Computed values

HfO2 (P42/nmc), (100) surface, 8.9 Å film; PBE; theoretical bandgap 3.2 eV; vs measured: bulk HfO2 (amorphous): band gap = 5.7 eV (electron energy loss spectroscopy)
intermetallic IrCuAl3 (P3m1); SevenNet-l3i5 (machine-learned potential) (remark: without LO-TO splitting); highest-frequency Γ mode without LO–TO splitting 349 cm^-1
NaN3 (sodium nitride) (C2/m), (100) face, 17.7 Å thick; PBEsol; average nearest-neighbor distance 1.503 angstrom; slab thickness between the outermost nuclei 15.62 angstrom; shortest interatomic distance 1.176 angstrom
Sr2Pb2Bi3Cl3 (Cm); PBE; average distance from Bi to its 6 nearest neighbors 3.397 angstrom
Ga2SSe2 (P1); PET-MAD-S 1.6+D3(BJ) (machine-learned potential); atomic volume 23 A^3/atom
Br6Cl2HfZr (P1); PBE+D3(BJ); density 4.370 g/cm^3; average nearest-neighbor distance 2.497 angstrom; unit cell dimension a 6.448 angstrom; unit cell dimension b 6.609 angstrom; c-axis lattice parameter 7.707 angstrom; avg. NN distance (Cl) 2.416 angstrom
ordered W0.5Mo0.5O2 (P-6m2); PBE+D3(BJ); unit cell dimension a 2.818 angstrom; c-axis lattice parameter 10.02 angstrom
Hf3S5Se (Cm); SevenNet-0+D3(BJ) (machine-learned potential) (remark: without LO-TO splitting); highest-frequency Γ mode without LO–TO splitting 333 cm^-1